Relaxed structures from a DFT study of Cr on Si's site at the Si core of the basal 30° Shockley partial in SiC (P63mc)

They can include metastable forms and reference structures, such as a clean host or a free molecule. Learned potentials proposed many of the starting structures, and made any amorphous part.

The defect in the perfect supercell (C448CrSi447, charge +1, net moment 1 μB), relaxed in r2SCAN:
896
Lattice="18.6574 -20.1532 -1.5388 18.6574 20.1532 1.5388 0 0 12.3107" pbc="T T T"
Si 17.756 -17.633 0.023
C 17.767 -15.743 0.001
Si 15.987 -15.114 0.001
Si 21.324 -15.117 0.003
C 15.992 -13.229 0
C 21.321 -13.231 -0.001
Si 14.213 -12.595 0
Si 19.545 -12.596 0
Si 24.878 -12.595 0
C 14.215 -10.702 0
C 19.545 -10.704 0
C 24.877 -10.702 0
Si 10.661 -10.078 0
Si 15.992 -10.077 0
Si 21.323 -10.078 0
Si 26.654 -10.078 0
C 10.661 -8.189 0
C 15.992 -8.19 0
C 21.323 -8.191 0
C 26.653 -8.189 0
Si 7.109 -7.559 0
Si 12.439 -7.558 0
Si 17.769 -7.558 0
Si 23.099 -7.558 0
Si 28.43 -7.559 0
C 7.108 -5.664 0
C 12.439 -5.664 0
C 17.769 -5.664 0
C 23.099 -5.664 0
C 28.43 -5.663 0
Si 5.333 -5.042 0
Si 10.663 -5.04 0
Si 15.992 -5.04 0
Si 21.322 -5.04 0
Si 26.652 -5.04 0
Si 31.981 -5.041 0
C 5.332 -3.151 0
C 10.662 -3.151 0
C 15.992 -3.151 0
C 21.323 -3.152 0
C 26.653 -3.151 0
C 31.984 -3.15 0
Si 3.56 -2.523 0
Si 8.887 -2.52 0
Si 14.216 -2.52 0
Si 19.546 -2.52 0
Si 24.875 -2.52 0
Si 30.203 -2.52 0
C 3.563 -0.626 0
C 8.886 -0.625 0
C 14.216 -0.625 0
C 19.546 -0.626 0
C 24.876 -0.625 0
C 30.207 -0.625 0
C 35.502 -0.615 0
Si 5.346 0.001 0
Si 10.665 -0.001 0
Si 15.993 -0.002 0
Si 21.322 -0.002 0
Si 26.651 -0.001 0
Si 31.978 0.002 0
C 18.658 -18.266 1.544
Si 20.438 -17.631 1.544
C 15.102 -15.739 1.54
C 20.434 -15.742 1.54
Si 18.658 -15.114 1.542
C 13.326 -13.227 1.539
C 18.657 -13.229 1.539
C 23.988 -13.228 1.539
Si 16.879 -12.595 1.539
Si 22.212 -12.597 1.539
C 11.55 -10.702 1.539
C 16.88 -10.703 1.539
C 22.211 -10.704 1.538
Si 13.326 -10.077 1.539
Si 18.657 -10.078 1.539
Si 23.988 -10.078 1.539
C 7.996 -8.189 1.539
C 13.327 -8.19 1.539
C 18.657 -8.19 1.539
C 23.988 -8.19 1.539
C 29.319 -8.189 1.539
Si 9.774 -7.558 1.539
Si 15.104 -7.558 1.539
Si 20.434 -7.558 1.539
Si 25.764 -7.558 1.539
C 9.773 -5.664 1.539
C 15.104 -5.664 1.539
C 20.434 -5.664 1.539
C 25.765 -5.664 1.539
C 31.095 -5.663 1.539
Si 7.998 -5.041 1.539
Si 13.328 -5.04 1.539
Si 18.657 -5.04 1.539
Si 23.987 -5.04 1.539
Si 29.317 -5.04 1.539
C 7.997 -3.151 1.539
C 13.327 -3.151 1.539
C 18.658 -3.152 1.539
C 23.988 -3.151 1.539
C 29.318 -3.151 1.539
Si 6.223 -2.521 1.54
Si 11.552 -2.52 1.539
Si 16.881 -2.52 1.539
Si 22.21 -2.52 1.539
Si 27.539 -2.52 1.539
Si 32.866 -2.52 1.54
C 6.223 -0.625 1.54
C 11.551 -0.625 1.539
C 16.881 -0.625 1.539
C 22.211 -0.626 1.539
C 27.541 -0.625 1.539
C 32.868 -0.624 1.541
Si 2.696 0.01 1.539
Si 8.002 -0.001 1.539
Si 13.329 -0.001 1.539
Si 18.658 -0.002 1.539
Si 23.987 -0.002 1.539
Si 29.315 -0.001 1.539
C 2.669 1.889 1.541
C 7.998 1.888 1.539
C 13.327 1.887 1.539
C 18.657 1.887 1.539
C 23.988 1.887 1.539
C 29.317 1.888 1.539
C 34.643 1.89 1.543
Si 4.453 2.524 1.54
Si 9.777 2.519 1.539
Si 15.105 2.518 1.539
Si 20.434 2.518 1.539
Si 25.763 2.519 1.539
Si 31.091 2.521 1.54
C 4.443 4.414 1.539
C 9.774 4.413 1.539
C 15.104 4.413 1.539
C 20.434 4.413 1.539
C 25.764 4.413 1.539
C 31.094 4.413 1.539
Si 7.999 5.038 1.539
Si 13.328 5.037 1.539
Si 18.657 5.036 1.539
Si 23.987 5.037 1.539
Si 29.316 5.038 1.539
C 7.996 6.926 1.539
C 13.327 6.926 1.539
C 18.657 6.926 1.539
C 23.988 6.926 1.539
C 29.318 6.926 1.539
Si 11.55 7.557 1.539
Si 16.881 7.556 1.539
Si 22.211 7.556 1.539
Si 27.54 7.557 1.539
C 11.55 9.452 1.539
C 16.88 9.452 1.539
C 22.211 9.451 1.539
C 27.542 9.452 1.539
Si 13.326 10.074 1.539
Si 18.657 10.072 1.539
Si 23.988 10.074 1.539
C 13.326 11.965 1.539
C 18.657 11.964 1.539
C 23.988 11.964 1.539
Si 15.102 12.592 1.539
Si 20.435 12.59 1.539
C 15.103 14.491 1.539
C 20.435 14.489 1.539
Si 18.657 15.099 1.539
C 18.656 17.002 1.539
Si 16.877 17.615 1.539
Cr 18.657 20.119 1.539
C 0.916 -0.642 1.556
Si 34.634 0.011 1.565
Si 17.765 -17.629 3.084
C 17.768 -15.74 3.078
Si 15.99 -15.112 3.079
Si 21.325 -15.114 3.079
C 15.991 -13.227 3.078
C 21.322 -13.229 3.078
Si 14.213 -12.595 3.078
Si 19.546 -12.595 3.078
Si 24.878 -12.595 3.078
C 14.215 -10.702 3.078
C 19.546 -10.703 3.078
C 24.876 -10.702 3.078
Si 10.661 -10.078 3.078
Si 15.992 -10.077 3.078
Si 21.323 -10.078 3.078
Si 26.654 -10.078 3.078
C 10.661 -8.189 3.078
C 15.992 -8.19 3.078
C 21.323 -8.19 3.078
C 26.653 -8.189 3.078
Si 7.109 -7.559 3.078
Si 12.439 -7.558 3.078
Si 17.769 -7.558 3.078
Si 23.099 -7.558 3.078
Si 28.43 -7.559 3.078
C 7.108 -5.664 3.078
C 12.439 -5.664 3.078
C 17.769 -5.664 3.078
C 23.099 -5.664 3.078
C 28.43 -5.663 3.078
Si 5.333 -5.042 3.078
Si 10.663 -5.04 3.078
Si 15.992 -5.04 3.078
Si 21.322 -5.04 3.078
Si 26.652 -5.04 3.078
Si 31.981 -5.041 3.078
C 5.332 -3.151 3.078
C 10.662 -3.151 3.078
C 15.992 -3.151 3.078
C 21.323 -3.152 3.078
C 26.653 -3.151 3.078
C 31.984 -3.15 3.078
Si 3.559 -2.523 3.08
Si 8.887 -2.52 3.078
Si 14.216 -2.52 3.078
Si 19.546 -2.52 3.078
Si 24.875 -2.52 3.078
Si 30.204 -2.52 3.078
C 3.559 -0.626 3.08
C 8.886 -0.625 3.078
C 14.216 -0.625 3.078
C 19.546 -0.626 3.078
C 24.876 -0.625 3.078
C 30.205 -0.625 3.078
C 35.537 -0.626 3.083
Si 5.341 0 3.079
Si 10.665 -0.001 3.078
Si 15.993 -0.002 3.078
Si 21.322 -0.002 3.078
Si 26.651 -0.001 3.078
Si 31.976 0.001 3.083
Si 37.302 0.009 3.094
C 5.333 1.888 3.078
C 10.662 1.887 3.078
C 15.992 1.887 3.078
C 21.322 1.887 3.078
C 26.652 1.887 3.078
C 31.981 1.888 3.079
Si 7.113 2.52 3.078
Si 12.44 2.519 3.078
Si 17.769 2.518 3.078
Si 23.099 2.518 3.078
Si 28.427 2.519 3.078
Si 33.752 2.525 3.085
C 7.108 4.413 3.078
C 12.439 4.413 3.078
C 17.769 4.413 3.078
C 23.099 4.413 3.078
C 28.429 4.413 3.078
Si 5.334 5.039 3.079
Si 10.663 5.037 3.078
Si 15.992 5.036 3.078
Si 21.322 5.036 3.078
Si 26.651 5.037 3.078
Si 31.98 5.04 3.079
C 10.662 6.926 3.078
C 15.992 6.926 3.078
C 21.323 6.926 3.078
C 26.653 6.926 3.078
Si 8.886 7.557 3.078
Si 14.215 7.556 3.078
Si 19.546 7.555 3.078
Si 24.876 7.556 3.078
Si 30.205 7.558 3.078
C 8.884 9.452 3.078
C 14.215 9.452 3.078
C 19.546 9.452 3.078
C 24.876 9.452 3.078
Si 10.661 10.075 3.078
Si 15.992 10.073 3.078
Si 21.323 10.073 3.078
Si 26.653 10.075 3.078
C 15.992 11.964 3.078
C 21.323 11.964 3.078
Si 12.437 12.594 3.078
Si 17.768 12.59 3.078
Si 23.101 12.592 3.078
C 17.768 14.489 3.078
C 23.101 14.49 3.078
Si 15.991 15.108 3.078
Si 21.325 15.106 3.079
C 15.992 17.007 3.079
C 21.326 17.002 3.078
Si 19.549 17.607 3.084
Si 18.653 -20.151 4.617
C 18.658 -18.266 4.617
Si 20.436 -17.632 4.617
C 15.102 -15.739 4.617
C 20.434 -15.741 4.617
Si 18.658 -15.113 4.617
C 13.326 -13.227 4.617
C 18.657 -13.228 4.617
C 23.988 -13.228 4.617
Si 16.88 -12.594 4.617
Si 22.212 -12.595 4.617
C 11.55 -10.701 4.617
C 16.88 -10.702 4.617
C 22.211 -10.703 4.617
Si 13.326 -10.077 4.617
Si 18.657 -10.077 4.617
Si 23.988 -10.077 4.617
C 7.996 -8.189 4.617
C 13.327 -8.189 4.617
C 18.657 -8.19 4.617
C 23.988 -8.19 4.617
C 29.319 -8.189 4.617
Si 9.774 -7.558 4.617
Si 15.104 -7.558 4.617
Si 20.434 -7.558 4.617
Si 25.765 -7.558 4.617
C 9.773 -5.664 4.617
C 15.104 -5.664 4.617
C 20.434 -5.664 4.617
C 25.765 -5.664 4.617
C 31.095 -5.663 4.617
Si 7.998 -5.041 4.617
Si 13.328 -5.04 4.617
Si 18.657 -5.04 4.617
Si 23.987 -5.04 4.617
Si 29.317 -5.04 4.617
C 7.997 -3.151 4.617
C 13.327 -3.151 4.617
C 18.658 -3.152 4.617
C 23.988 -3.151 4.617
C 29.318 -3.151 4.617
Si 6.223 -2.521 4.617
Si 11.552 -2.52 4.617
Si 16.881 -2.52 4.617
Si 22.21 -2.52 4.617
Si 27.54 -2.52 4.617
Si 32.869 -2.521 4.617
C 0.891 -0.627 4.615
C 6.221 -0.626 4.617
C 11.551 -0.625 4.617
C 16.881 -0.625 4.617
C 22.211 -0.626 4.617
C 27.541 -0.625 4.617
C 32.871 -0.625 4.617
Si 2.671 0 4.618
Si 8.001 -0.001 4.617
Si 13.329 -0.001 4.617
Si 18.658 -0.002 4.617
Si 23.987 -0.002 4.617
Si 29.315 -0.001 4.617
Si 34.643 0.001 4.624
C 2.667 1.887 4.617
C 7.997 1.887 4.617
C 13.327 1.887 4.617
C 18.657 1.887 4.617
C 23.987 1.887 4.617
C 29.317 1.888 4.617
C 34.648 1.888 4.618
Si 4.447 2.521 4.617
Si 9.776 2.519 4.617
Si 15.105 2.518 4.617
Si 20.434 2.518 4.617
Si 25.763 2.519 4.617
Si 31.09 2.521 4.618
C 4.443 4.413 4.617
C 9.773 4.413 4.617
C 15.104 4.413 4.617
C 20.434 4.413 4.617
C 25.764 4.413 4.617
C 31.094 4.414 4.617
Si 7.998 5.038 4.617
Si 13.328 5.037 4.617
Si 18.657 5.036 4.617
Si 23.987 5.037 4.617
Si 29.316 5.038 4.617
C 7.996 6.926 4.617
C 13.327 6.926 4.617
C 18.657 6.926 4.617
C 23.988 6.926 4.617
C 29.318 6.926 4.617
Si 11.55 7.557 4.617
Si 16.881 7.556 4.617
Si 22.211 7.556 4.617
Si 27.54 7.557 4.617
C 11.55 9.452 4.617
C 16.88 9.452 4.617
C 22.211 9.451 4.617
C 27.542 9.452 4.617
Si 13.326 10.074 4.617
Si 18.657 10.073 4.617
Si 23.988 10.074 4.617
C 13.327 11.965 4.617
C 18.657 11.964 4.617
C 23.988 11.964 4.617
Si 15.103 12.593 4.617
Si 20.435 12.591 4.617
C 15.104 14.492 4.616
C 20.434 14.489 4.617
Si 18.657 15.105 4.619
C 18.656 16.999 4.619
Si 16.879 17.63 4.621
Si 17.765 -17.629 6.149
C 17.768 -15.74 6.155
Si 15.99 -15.112 6.154
Si 21.325 -15.114 6.154
C 15.991 -13.227 6.155
C 21.322 -13.229 6.155
Si 14.213 -12.595 6.155
Si 19.546 -12.595 6.155
Si 24.878 -12.595 6.155
C 14.215 -10.702 6.155
C 19.546 -10.703 6.156
C 24.876 -10.702 6.155
Si 10.661 -10.078 6.155
Si 15.992 -10.077 6.155
Si 21.323 -10.078 6.156
Si 26.654 -10.078 6.155
C 10.661 -8.189 6.156
C 15.992 -8.19 6.155
C 21.323 -8.19 6.155
C 26.653 -8.189 6.155
Si 7.109 -7.559 6.155
Si 12.439 -7.558 6.155
Si 17.769 -7.558 6.155
Si 23.099 -7.558 6.155
Si 28.43 -7.559 6.155
C 7.108 -5.663 6.155
C 12.439 -5.664 6.155
C 17.769 -5.664 6.155
C 23.099 -5.664 6.155
C 28.43 -5.663 6.155
Si 5.333 -5.042 6.155
Si 10.663 -5.04 6.155
Si 15.992 -5.04 6.156
Si 21.322 -5.04 6.155
Si 26.652 -5.04 6.155
Si 31.982 -5.041 6.156
C 5.332 -3.151 6.155
C 10.662 -3.151 6.155
C 15.992 -3.151 6.155
C 21.323 -3.152 6.155
C 26.653 -3.151 6.155
C 31.983 -3.151 6.156
Si 3.557 -2.522 6.155
Si 8.887 -2.52 6.155
Si 14.216 -2.52 6.155
Si 19.546 -2.52 6.155
Si 24.875 -2.52 6.155
Si 30.204 -2.52 6.156
C 3.555 -0.626 6.155
C 8.886 -0.625 6.155
C 14.216 -0.625 6.155
C 19.546 -0.626 6.155
C 24.876 -0.626 6.155
C 30.206 -0.625 6.155
C 35.538 -0.625 6.155
Si 5.335 -0.001 6.155
Si 10.664 -0.001 6.155
Si 15.993 -0.002 6.155
Si 21.322 -0.002 6.155
Si 26.651 -0.001 6.155
Si 31.979 0 6.155
C 5.332 1.887 6.155
C 10.662 1.887 6.155
C 15.992 1.887 6.155
C 21.323 1.887 6.155
C 26.652 1.887 6.155
C 31.982 1.888 6.155
Si 7.111 2.52 6.155
Si 12.44 2.519 6.155
Si 17.769 2.518 6.155
Si 23.099 2.518 6.155
Si 28.427 2.519 6.155
Si 33.755 2.522 6.155
C 7.108 4.413 6.155
C 12.439 4.413 6.155
C 17.769 4.413 6.155
C 23.099 4.413 6.155
C 28.429 4.413 6.155
Si 5.333 5.039 6.155
Si 10.663 5.037 6.155
Si 15.992 5.036 6.155
Si 21.322 5.036 6.155
Si 26.651 5.037 6.155
Si 31.981 5.04 6.156
C 10.662 6.926 6.155
C 15.992 6.926 6.155
C 21.323 6.926 6.155
C 26.653 6.926 6.155
Si 8.886 7.557 6.155
Si 14.215 7.556 6.155
Si 19.546 7.555 6.155
Si 24.876 7.556 6.155
Si 30.205 7.558 6.155
C 8.884 9.452 6.155
C 14.215 9.452 6.155
C 19.546 9.451 6.155
C 24.876 9.452 6.155
Si 10.661 10.075 6.155
Si 15.992 10.074 6.155
Si 21.323 10.073 6.155
Si 26.653 10.075 6.155
C 15.992 11.965 6.155
C 21.323 11.964 6.155
Si 12.437 12.594 6.156
Si 17.768 12.591 6.156
Si 23.101 12.593 6.156
C 17.768 14.489 6.156
C 23.1 14.49 6.155
Si 15.991 15.111 6.156
Si 21.325 15.11 6.156
C 15.991 17.002 6.156
C 21.324 17.002 6.155
Si 19.549 17.628 6.157
C 18.658 -18.266 7.689
Si 20.438 -17.631 7.689
C 15.102 -15.739 7.693
C 20.434 -15.742 7.693
Si 18.658 -15.114 7.691
C 13.326 -13.227 7.694
C 18.657 -13.229 7.695
C 23.988 -13.228 7.694
Si 16.879 -12.595 7.694
Si 22.212 -12.597 7.694
C 11.55 -10.702 7.694
C 16.88 -10.703 7.694
C 22.211 -10.703 7.695
Si 13.326 -10.077 7.694
Si 18.657 -10.078 7.694
Si 23.988 -10.078 7.694
C 7.996 -8.189 7.694
C 13.327 -8.19 7.694
C 18.657 -8.19 7.694
C 23.988 -8.19 7.694
C 29.319 -8.189 7.694
Si 9.774 -7.558 7.694
Si 15.104 -7.558 7.694
Si 20.434 -7.558 7.694
Si 25.764 -7.558 7.694
C 9.773 -5.664 7.694
C 15.104 -5.664 7.694
C 20.434 -5.664 7.694
C 25.765 -5.664 7.694
C 31.095 -5.663 7.694
Si 7.998 -5.041 7.694
Si 13.328 -5.04 7.694
Si 18.657 -5.04 7.694
Si 23.987 -5.04 7.694
Si 29.317 -5.04 7.694
C 7.997 -3.151 7.694
C 13.327 -3.151 7.694
C 18.658 -3.152 7.694
C 23.988 -3.151 7.694
C 29.318 -3.151 7.694
Si 6.223 -2.521 7.694
Si 11.552 -2.52 7.694
Si 16.881 -2.52 7.694
Si 22.21 -2.52 7.694
Si 27.54 -2.52 7.694
Si 32.869 -2.521 7.694
C 0.891 -0.627 7.696
C 6.221 -0.626 7.693
C 11.551 -0.625 7.694
C 16.881 -0.625 7.694
C 22.211 -0.626 7.694
C 27.541 -0.625 7.694
C 32.871 -0.625 7.694
Si 2.671 0 7.693
Si 8.001 -0.001 7.694
Si 13.329 -0.001 7.694
Si 18.658 -0.002 7.694
Si 23.987 -0.002 7.694
Si 29.315 -0.001 7.694
Si 34.643 0.001 7.687
C 2.667 1.887 7.694
C 7.997 1.887 7.694
C 13.327 1.887 7.694
C 18.657 1.887 7.694
C 23.987 1.887 7.694
C 29.317 1.888 7.694
C 34.648 1.888 7.693
Si 4.447 2.521 7.693
Si 9.776 2.519 7.694
Si 15.105 2.518 7.694
Si 20.434 2.518 7.694
Si 25.763 2.519 7.694
Si 31.09 2.521 7.693
C 4.443 4.413 7.694
C 9.773 4.413 7.694
C 15.104 4.413 7.694
C 20.434 4.413 7.694
C 25.764 4.413 7.694
C 31.094 4.414 7.694
Si 7.998 5.038 7.694
Si 13.328 5.037 7.694
Si 18.657 5.036 7.694
Si 23.987 5.037 7.694
Si 29.316 5.038 7.694
C 7.996 6.926 7.694
C 13.327 6.926 7.694
C 18.657 6.926 7.694
C 23.988 6.926 7.694
C 29.318 6.926 7.694
Si 11.55 7.557 7.694
Si 16.881 7.556 7.694
Si 22.211 7.556 7.694
Si 27.54 7.557 7.694
C 11.55 9.452 7.694
C 16.88 9.452 7.694
C 22.211 9.451 7.694
C 27.542 9.452 7.694
Si 13.326 10.074 7.694
Si 18.657 10.073 7.694
Si 23.988 10.074 7.694
C 13.326 11.964 7.694
C 18.657 11.964 7.694
C 23.988 11.964 7.694
Si 15.102 12.593 7.694
Si 20.435 12.592 7.694
C 15.103 14.49 7.694
C 20.434 14.49 7.694
Si 18.658 15.11 7.694
C 18.658 17.003 7.694
Si 16.88 17.631 7.694
Si 17.756 -17.633 9.211
C 17.767 -15.743 9.232
Si 15.987 -15.114 9.232
Si 21.324 -15.117 9.23
C 15.992 -13.229 9.233
C 21.321 -13.231 9.234
Si 14.213 -12.595 9.233
Si 19.545 -12.596 9.233
Si 24.878 -12.595 9.233
C 14.215 -10.702 9.233
C 19.545 -10.704 9.233
C 24.877 -10.702 9.233
Si 10.661 -10.078 9.233
Si 15.992 -10.077 9.233
Si 21.323 -10.078 9.233
Si 26.654 -10.078 9.233
C 10.661 -8.189 9.233
C 15.992 -8.19 9.233
C 21.323 -8.191 9.233
C 26.653 -8.189 9.233
Si 7.109 -7.559 9.233
Si 12.439 -7.558 9.233
Si 17.769 -7.558 9.233
Si 23.099 -7.558 9.233
Si 28.43 -7.559 9.233
C 7.108 -5.664 9.233
C 12.439 -5.664 9.233
C 17.769 -5.664 9.233
C 23.099 -5.664 9.233
C 28.43 -5.663 9.233
Si 5.333 -5.042 9.232
Si 10.663 -5.04 9.233
Si 15.992 -5.04 9.233
Si 21.322 -5.04 9.233
Si 26.652 -5.04 9.233
Si 31.981 -5.041 9.233
C 5.332 -3.151 9.233
C 10.662 -3.151 9.233
C 15.992 -3.151 9.233
C 21.323 -3.152 9.233
C 26.653 -3.151 9.233
C 31.984 -3.15 9.233
Si 3.559 -2.523 9.231
Si 8.887 -2.52 9.233
Si 14.216 -2.52 9.233
Si 19.546 -2.52 9.233
Si 24.875 -2.52 9.233
Si 30.204 -2.52 9.233
C 3.559 -0.626 9.231
C 8.886 -0.625 9.233
C 14.216 -0.625 9.233
C 19.546 -0.626 9.233
C 24.876 -0.626 9.233
C 30.205 -0.625 9.233
C 35.537 -0.626 9.228
Si 5.341 0 9.232
Si 10.665 -0.001 9.233
Si 15.993 -0.002 9.233
Si 21.322 -0.002 9.233
Si 26.651 -0.001 9.233
Si 31.976 0.001 9.228
Si 37.302 0.01 9.217
C 5.333 1.888 9.233
C 10.662 1.887 9.233
C 15.992 1.887 9.233
C 21.322 1.887 9.233
C 26.652 1.887 9.233
C 31.981 1.888 9.232
Si 7.113 2.52 9.233
Si 12.44 2.519 9.233
Si 17.769 2.518 9.233
Si 23.099 2.518 9.233
Si 28.427 2.519 9.233
Si 33.752 2.525 9.226
C 7.108 4.413 9.233
C 12.439 4.413 9.233
C 17.769 4.413 9.233
C 23.099 4.413 9.233
C 28.429 4.413 9.233
Si 5.334 5.039 9.232
Si 10.663 5.037 9.233
Si 15.992 5.036 9.233
Si 21.322 5.036 9.233
Si 26.651 5.037 9.233
Si 31.98 5.04 9.233
C 10.662 6.926 9.233
C 15.992 6.926 9.233
C 21.323 6.926 9.233
C 26.653 6.926 9.233
Si 8.886 7.557 9.233
Si 14.215 7.556 9.233
Si 19.546 7.555 9.233
Si 24.876 7.556 9.233
Si 30.205 7.558 9.233
C 8.884 9.452 9.233
C 14.215 9.452 9.233
C 19.546 9.451 9.233
C 24.877 9.452 9.233
Si 10.661 10.075 9.233
Si 15.992 10.074 9.233
Si 21.323 10.073 9.233
Si 26.653 10.075 9.233
C 15.992 11.965 9.233
C 21.323 11.964 9.233
Si 12.437 12.594 9.233
Si 17.768 12.591 9.232
Si 23.101 12.593 9.233
C 17.768 14.489 9.232
C 23.1 14.49 9.233
Si 15.991 15.111 9.232
Si 21.325 15.11 9.232
C 15.991 17.002 9.233
C 21.324 17.002 9.233
Si 19.549 17.628 9.232
Si 34.634 0.011 10.746
C 18.636 -18.274 10.772
Si 20.454 -17.642 10.772
C 20.429 -15.75 10.772
C 15.102 -15.741 10.772
Si 18.654 -15.116 10.772
C 13.326 -13.228 10.772
C 18.656 -13.232 10.772
C 23.988 -13.227 10.772
Si 16.879 -12.596 10.772
Si 22.212 -12.597 10.772
C 11.55 -10.702 10.772
C 16.88 -10.703 10.772
C 22.211 -10.704 10.772
Si 13.326 -10.077 10.772
Si 18.657 -10.078 10.772
Si 23.988 -10.078 10.772
C 7.996 -8.189 10.772
C 13.327 -8.19 10.772
C 18.657 -8.191 10.772
C 23.988 -8.19 10.772
C 29.319 -8.189 10.772
Si 9.774 -7.558 10.772
Si 15.104 -7.558 10.772
Si 20.434 -7.558 10.772
Si 25.764 -7.558 10.772
C 9.773 -5.664 10.772
C 15.104 -5.664 10.772
C 20.434 -5.664 10.772
C 25.765 -5.664 10.772
C 31.095 -5.663 10.772
Si 7.998 -5.041 10.772
Si 13.328 -5.04 10.772
Si 18.657 -5.04 10.772
Si 23.987 -5.04 10.772
Si 29.317 -5.04 10.772
C 7.997 -3.151 10.772
C 13.327 -3.151 10.772
C 18.658 -3.152 10.772
C 23.988 -3.151 10.772
C 29.318 -3.151 10.772
Si 6.223 -2.521 10.771
Si 11.552 -2.52 10.772
Si 16.881 -2.52 10.772
Si 22.21 -2.52 10.772
Si 27.539 -2.52 10.772
Si 32.866 -2.52 10.771
C 0.916 -0.643 10.754
C 6.223 -0.625 10.771
C 11.551 -0.625 10.772
C 16.881 -0.625 10.772
C 22.211 -0.626 10.772
C 27.541 -0.625 10.772
C 32.868 -0.624 10.77
Si 2.696 0.01 10.772
Si 8.002 -0.001 10.771
Si 13.329 -0.001 10.772
Si 18.658 -0.002 10.772
Si 23.987 -0.002 10.772
Si 29.315 -0.001 10.772
C 2.669 1.889 10.77
C 7.998 1.888 10.772
C 13.327 1.887 10.772
C 18.657 1.887 10.772
C 23.988 1.887 10.772
C 29.317 1.888 10.772
C 34.643 1.89 10.768
Si 4.453 2.524 10.771
Si 9.777 2.519 10.772
Si 15.105 2.518 10.772
Si 20.434 2.518 10.772
Si 25.763 2.519 10.772
Si 31.091 2.521 10.771
C 4.443 4.414 10.772
C 9.774 4.413 10.772
C 15.104 4.413 10.772
C 20.434 4.413 10.772
C 25.764 4.413 10.772
C 31.094 4.413 10.772
Si 7.999 5.038 10.772
Si 13.328 5.037 10.772
Si 18.657 5.036 10.772
Si 23.987 5.037 10.772
Si 29.316 5.038 10.772
C 7.996 6.926 10.772
C 13.327 6.926 10.772
C 18.657 6.926 10.772
C 23.988 6.926 10.772
C 29.318 6.926 10.772
Si 11.55 7.557 10.772
Si 16.881 7.556 10.772
Si 22.211 7.556 10.772
Si 27.54 7.557 10.772
C 11.55 9.452 10.772
C 16.88 9.452 10.772
C 22.211 9.451 10.772
C 27.542 9.452 10.772
Si 13.326 10.074 10.772
Si 18.657 10.073 10.772
Si 23.988 10.074 10.772
C 13.327 11.965 10.772
C 18.657 11.964 10.772
C 23.988 11.964 10.772
Si 15.103 12.593 10.772
Si 20.435 12.591 10.771
C 15.104 14.492 10.772
C 20.434 14.489 10.772
Si 18.657 15.105 10.77
C 18.656 16.999 10.769
Si 16.879 17.63 10.768
C 5.333 1.888 12.311
C 10.663 1.887 12.311
C 15.992 1.887 12.311
C 21.323 1.887 12.311
C 26.652 1.887 12.311
C 31.983 1.888 12.311
Si 7.114 2.521 12.311
Si 12.44 2.519 12.311
Si 17.769 2.518 12.311
Si 23.099 2.518 12.311
Si 28.427 2.519 12.311
Si 33.753 2.523 12.311
C 7.108 4.414 12.311
C 12.439 4.413 12.311
C 17.769 4.413 12.311
C 23.099 4.413 12.311
C 28.429 4.413 12.311
Si 5.334 5.04 12.311
Si 10.663 5.037 12.311
Si 15.992 5.036 12.311
Si 21.322 5.036 12.311
Si 26.651 5.037 12.311
Si 31.98 5.039 12.311
C 10.662 6.926 12.311
C 15.992 6.926 12.311
C 21.323 6.926 12.311
C 26.653 6.926 12.311
Si 8.886 7.557 12.311
Si 14.215 7.556 12.311
Si 19.546 7.555 12.311
Si 24.876 7.556 12.311
Si 30.205 7.558 12.311
C 8.884 9.452 12.311
C 14.215 9.452 12.311
C 19.546 9.452 12.311
C 24.876 9.452 12.311
Si 10.661 10.075 12.311
Si 15.992 10.073 12.311
Si 21.323 10.073 12.311
Si 26.653 10.075 12.311
C 15.992 11.964 12.311
C 21.323 11.964 12.311
Si 12.437 12.594 12.311
Si 17.768 12.59 12.31
Si 23.101 12.592 12.31
C 17.768 14.489 12.31
C 23.101 14.49 12.311
Si 15.991 15.108 12.311
Si 21.326 15.106 12.31
C 15.992 17.008 12.31
C 21.326 17.002 12.311
Si 19.549 17.607 12.304
